MgIn2F4 in P42/mbc / r²SCAN+rVV10 / density: 4.60 g/cm³ / energy above competing phases: 65 meV/atom / cohesive energy: 4.20 eV/atom
silica(001) [P41212]/indium monoselenide (0001) [P63/mmc] stack / r²SCAN+rVV10 with HSE06 band edges / valence offset (film less substrate): -3.17 eV / conduction offset (film less substrate): 3.27 eV
magnesium fluoride (110) grown on hexagonal silicon nitride (11-20) / r²SCAN+rVV10 / work of separation: 1.59 J/m² / shortest distance across: 1.71 Å / interface dipole: -0.363 eV
Sr2SnS4(010) grown on tetragonal barium titanate (110) / r²SCAN+rVV10 / work of separation: 1.05 J/m² / shortest distance across: 2.45 Å / interface dipole: 0.00973 eV
Fm-3m KF(100) on P-4m2 AlInP2(001) [zincblende (100)] / r²SCAN+rVV10 / work of separation: 0.466 J/m² / shortest distance across: 2.26 Å / interface dipole: -2.33 eV
ErReB4 in Pbam / r2SCAN / volume: 10.2 Å³/atom
hexagonal cadmium sulfide (11-20) grown on antimony triiodide (0001) / r²SCAN+rVV10 / work of separation: 0.196 J/m² / shortest distance across: 3.53 Å / interface dipole: 0.165 eV
Fm-3m NaBr(100) on I-4 ZnIn2Se4(100) / r²SCAN+rVV10 / work of separation: 0.163 J/m² / shortest distance across: 3.11 Å / interface dipole: -0.0410 eV
orthorhombic Zr9O10 in Amm2, No. 38 / r2SCAN / formation energy: -3.00 eV/atom
strontium fluoride (110)/cadmium germanium arsenide (110) stack / r²SCAN+rVV10 with HSE06 band edges / valence offset (film less substrate): -5.49 eV / conduction offset (film less substrate): 3.13 eV
R-3m Ba3P2O8(0001) on R-3m Ba3V2O8(0001) / r²SCAN+rVV10 with HSE06 band edges / valence offset (film less substrate): -0.00121 eV / conduction offset (film less substrate): 1.72 eV
bilayer AlO(OH) / r²SCAN+rVV10 (remark: this method failed a lab check: normal stiffness) / normal stiffness: 243 GPa/nm
LaOS(201)/rhombohedral germanium telluride (11-20) stack / r²SCAN+rVV10 with HSE06 band edges / valence offset (film less substrate): -1.36 eV / conduction offset (film less substrate): 0.452 eV
platinum(111)/strontium molybdate (112) (scheelite structure) interface / r²SCAN+rVV10 with HSE06 band edges / electron barrier: 2.14 eV
orthorhombic CdIn2GeN4 in Pmn21, No. 31, carriers: electrons / HSE06 with spin-orbit coupling where it matters, over all directions / mean electron effective mass: 0.13 m_e
zinc oxide (11-20)/gallium phosphide (100) stack / r²SCAN+rVV10 with HSE06 band edges / valence offset (film less substrate): -1.46 eV / conduction offset (film less substrate): -1.15 eV
Ba3P2O8(0001) grown on 4H silicon carbide (11-20) / r²SCAN+rVV10 / work of separation: 0.909 J/m² / shortest distance across: 1.78 Å
ruthenium dioxide (110) grown on ε-GaSe(0001) / r²SCAN+rVV10 (remark: this method failed a lab check: work of separation) / work of separation: 0.339 J/m²
indium/Cd2SeTe(001) Schottky junction / r2SCAN / interface energy: 0.0976 J/m²
erbium arsenide/gallium arsenide (001) Schottky junction / r2SCAN / interface energy: 0.875 J/m²
Sb2Te(0001) on top of sodium bismuthate (0001) / r²SCAN+rVV10 with HSE06 band edges (remark: this method failed a lab check: a barrier's change between two metals on one substrate) / electron barrier: -0.199 eV / hole barrier: 2.83 eV
potassium fluoride (100) grown on t-HfO2(100), fit 2 / r²SCAN+rVV10 / work of separation: 0.807 J/m² / shortest distance across: 2.10 Å / interface dipole: -2.26 eV
potassium hydride (100)/tantalum(V) nitride (001) stack / r²SCAN+rVV10 with HSE06 band edges / valence offset (film less substrate): -1.22 eV / conduction offset (film less substrate): 1.06 eV
PtSi on GaAs(001) / r²SCAN with HSE06 band edges (remark: this method failed a lab check: a barrier's change between two contacts on one III–V crystal; this method failed a lab check: a barrier's change between two nitrides or other such compounds on Si or Ge) / electron barrier: 0.707 eV / hole barrier: 0.518 eV